Simulation summary

gaseous MoCpH(CO)2 (name: dicarbonyl(cyclopentadienyl)hydridomolybdenum) was studied in ωB97X-D3(BJ) (remark: a ground state's spin is unsure), where its Cnt–Mo–H angle (Cnt = cyclopentadienyl centroid) equals 106 deg.